Computed values

| compound | space group | theory | enthalpy of formation [eV/atom] |
|---|---|---|---|
| YCuMnGe2 | I-4m2 | PET-OMat-S (machine-learned potential) | -0.48 |